Simulation summary

r²SCAN+rVV10 run on amorphous Ta55Hf27Al18 oxide (remark: a learned potential made the glass; this method failed its lab check; its conductivities tend to be low) finished: thermal conductivity at room temperature from Allen-Feldman theory = 0.720 W/mK, thermal diffusivity α at room temperature = 0.309 mm²/s
r²SCAN+rVV10 run on glassy Hf0.54Zr0.46O0.8N0.8 (remark: a learned potential made the glass; this method failed its lab check; its conductivities tend to be low) finished: thermal conductivity at room temperature from Allen-Feldman theory = 0.873 W/mK, thermal diffusivity α at room temperature = 0.358 mm²/s
r²SCAN+rVV10 run on glassy 90.5La2O3-9.5ZrO2 (mol%) (remark: a learned potential made the glass; this method failed its lab check; its conductivities tend to be low) finished: thermal conductivity at room temperature from Allen-Feldman theory = 0.723 W/mK, thermal diffusivity α at room temperature = 0.351 mm²/s
r²SCAN+rVV10 run on glassy 52.4SiO2-19Ta2O5-28.6ZrO2 (mol%) (remark: a learned potential made the glass; this method failed its lab check; its conductivities tend to be low) finished: thermal conductivity at room temperature from Allen-Feldman theory = 0.651 W/mK, thermal diffusivity α at room temperature = 0.329 mm²/s
r²SCAN+rVV10 run on glassy 36.6Al2O3-47.3ZrO2-16La2O3 (mol%) (remark: a learned potential made the glass; this method failed its lab check; its conductivities tend to be low) finished: thermal conductivity at room temperature from Allen-Feldman theory = 0.912 W/mK, thermal diffusivity α at room temperature = 0.391 mm²/s
r²SCAN+rVV10 run on glassy Si26Ge5Se56S13 (remark: a learned potential made the glass; this method failed its lab check; its conductivities tend to be low) finished: thermal conductivity at room temperature from Allen-Feldman theory = 0.157 W/mK, thermal diffusivity α at room temperature = 0.131 mm²/s
r²SCAN+rVV10 run on glassy Sb28Se52Te20 (remark: a learned potential made the glass; this method failed its lab check; its conductivities tend to be low) finished: thermal conductivity at room temperature from Allen-Feldman theory = 0.168 W/mK, thermal diffusivity α at room temperature = 0.131 mm²/s
r²SCAN+rVV10 run on glassy 82.4ZrO2-17.6Al2O3 (mol%) (remark: a learned potential made the glass; this method failed its lab check; its conductivities tend to be low) finished: thermal conductivity at room temperature from Allen-Feldman theory = 1.06 W/mK, thermal diffusivity α at room temperature = 0.421 mm²/s
r²SCAN+rVV10 run on amorphous Ti71Pb20Nb9 oxide (remark: a learned potential made the glass; this method failed its lab check; its conductivities tend to be low) finished: thermal conductivity at room temperature from Allen-Feldman theory = 0.896 W/mK, thermal diffusivity α at room temperature = 0.368 mm²/s
r²SCAN+rVV10 run on glassy Al0.7Si0.3O0.842N0.538 (remark: a learned potential made the glass; this method failed its lab check; its conductivities tend to be low) finished: thermal conductivity at room temperature from Allen-Feldman theory = 1.41 W/mK, thermal diffusivity α at room temperature = 0.611 mm²/s
r²SCAN+rVV10 run on amorphous Si78Zr22 oxynitride with 55% N (remark: a learned potential made the glass; this method failed its lab check; its conductivities tend to be low) finished: thermal conductivity at room temperature from Allen-Feldman theory = 0.918 W/mK, thermal diffusivity α at room temperature = 0.455 mm²/s
r²SCAN+rVV10 run on amorphous Sb31Ge7S50Se12 (remark: a learned potential made the glass; this method failed its lab check; its conductivities tend to be low) finished: thermal conductivity at room temperature from Allen-Feldman theory = 0.174 W/mK, thermal diffusivity α at room temperature = 0.129 mm²/s
r²SCAN+rVV10 run on glassy C95H5 (3.254 g/cm3) (remark: a learned potential made the glass; the glass is under strong stress; this method failed its lab check; its conductivities tend to be low) finished: thermal conductivity at room temperature from Allen-Feldman theory = 2.39 W/mK, thermal diffusivity α at room temperature = 1.21 mm²/s
r²SCAN+rVV10 run on glassy Si95H5 (2.404 g/cm3) (remark: a learned potential made the glass; this method failed its lab check; its conductivities tend to be low) finished: thermal conductivity at room temperature from Allen-Feldman theory = 0.768 W/mK, thermal diffusivity α at room temperature = 0.437 mm²/s
r²SCAN+rVV10 run on glassy Sb24S28Te26Se22 (remark: a learned potential made the glass; this method failed its lab check; its conductivities tend to be low) finished: thermal conductivity at room temperature from Allen-Feldman theory = 0.156 W/mK, thermal diffusivity α at room temperature = 0.121 mm²/s
r²SCAN+rVV10 run on glassy 87SiO2-9.3CaO-3.6B2O3 (mol%) (remark: a learned potential made the glass; this method failed its lab check; its conductivities tend to be low) finished: thermal conductivity at room temperature from Allen-Feldman theory = 0.899 W/mK, thermal diffusivity α at room temperature = 0.523 mm²/s
r²SCAN+rVV10 run on amorphous Hf58Zr42 oxide (remark: a learned potential made the glass; this method failed its lab check; its conductivities tend to be low) finished: thermal conductivity at room temperature from Allen-Feldman theory = 0.906 W/mK, thermal diffusivity α at room temperature = 0.358 mm²/s
r²SCAN+rVV10 run on glassy Sb22Te32Se24S22 (remark: a learned potential made the glass; this method failed its lab check; its conductivities tend to be low) finished: thermal conductivity at room temperature from Allen-Feldman theory = 0.152 W/mK, thermal diffusivity α at room temperature = 0.119 mm²/s
r²SCAN+rVV10 run on amorphous Ge41S59 (remark: a learned potential made the glass; this method failed its lab check; its conductivities tend to be low) finished: thermal conductivity at room temperature from Allen-Feldman theory = 0.226 W/mK, thermal diffusivity α at room temperature = 0.154 mm²/s
r²SCAN+rVV10 run on glassy Ge40S33Te27 (remark: a learned potential made the glass; this method failed its lab check; its conductivities tend to be low) finished: thermal conductivity at room temperature from Allen-Feldman theory = 0.161 W/mK, thermal diffusivity α at room temperature = 0.120 mm²/s
r²SCAN+rVV10 run on glassy 39.9Al2O3-50.3SiO2-9.8MgO (mol%) (remark: a learned potential made the glass; this method failed its lab check; its conductivities tend to be low) finished: thermal conductivity at room temperature from Allen-Feldman theory = 1.15 W/mK, thermal diffusivity α at room temperature = 0.528 mm²/s
r²SCAN+rVV10 run on glassy 62Nb2O5-38Bi2O3 (mol%) (remark: a learned potential made the glass; this method failed its lab check; its conductivities tend to be low) finished: thermal conductivity at room temperature from Allen-Feldman theory = 0.662 W/mK, thermal diffusivity α at room temperature = 0.310 mm²/s
r²SCAN+rVV10 run on glassy Si46C25N19H10 (2.580 g/cm3) (remark: a learned potential made the glass; this method failed its lab check; its conductivities tend to be low) finished: thermal conductivity at room temperature from Allen-Feldman theory = 1.07 W/mK, thermal diffusivity α at room temperature = 0.542 mm²/s
r²SCAN+rVV10 run on glassy 34.2Al2O3-33.6SiO2-32.2ZrO2 (mol%) (remark: a learned potential made the glass; this method failed its lab check; its conductivities tend to be low) finished: thermal conductivity at room temperature from Allen-Feldman theory = 1.02 W/mK, thermal diffusivity α at room temperature = 0.452 mm²/s
r²SCAN+rVV10 run on glassy 63HfO2-26.7La2O3-10.3Ta2O5 (mol%) (remark: a learned potential made the glass; this method failed its lab check; its conductivities tend to be low) finished: thermal conductivity at room temperature from Allen-Feldman theory = 0.742 W/mK, thermal diffusivity α at room temperature = 0.321 mm²/s
r²SCAN+rVV10 run on amorphous Ge27As23Se31S19 (remark: a learned potential made the glass; this method failed its lab check; its conductivities tend to be low) finished: thermal conductivity at room temperature from Allen-Feldman theory = 0.166 W/mK, thermal diffusivity α at room temperature = 0.120 mm²/s
r²SCAN+rVV10 run on glassy Hf0.7Lu0.3O0.74N0.74 (remark: a learned potential made the glass; this method failed its lab check; its conductivities tend to be low) finished: thermal conductivity at room temperature from Allen-Feldman theory = 0.779 W/mK, thermal diffusivity α at room temperature = 0.325 mm²/s
r²SCAN+rVV10 run on an amorphous solid of 12.2% Y2O3, 22.0% Al2O3, 65.8% SiO2 by moles (remark: a learned potential made the glass; this method failed its lab check; its conductivities tend to be low) finished: thermal conductivity at room temperature from Allen-Feldman theory = 0.875 W/mK, thermal diffusivity α at room temperature = 0.433 mm²/s
r²SCAN+rVV10 run on glassy 71Ta2O5-29Bi2O3 (mol%) (remark: a learned potential made the glass; this method failed its lab check; its conductivities tend to be low) finished: thermal conductivity at room temperature from Allen-Feldman theory = 0.629 W/mK, thermal diffusivity α at room temperature = 0.286 mm²/s
r²SCAN+rVV10 run on glassy 83Ta2O5-17Al2O3 (mol%) (remark: a learned potential made the glass; this method failed its lab check; its conductivities tend to be low) finished: thermal conductivity at room temperature from Allen-Feldman theory = 0.664 W/mK, thermal diffusivity α at room temperature = 0.305 mm²/s
r²SCAN+rVV10 run on glassy Ge27.27Sb18.18Te54.55 (remark: a learned potential made the glass; this method failed its lab check; its conductivities tend to be low) finished: thermal conductivity at room temperature from Allen-Feldman theory = 0.156 W/mK, thermal diffusivity α at room temperature = 0.127 mm²/s
r²SCAN+rVV10 run on amorphous Al51Ta49 oxide (remark: a learned potential made the glass; this method failed its lab check; its conductivities tend to be low) finished: thermal conductivity at room temperature from Allen-Feldman theory = 0.756 W/mK, thermal diffusivity α at room temperature = 0.335 mm²/s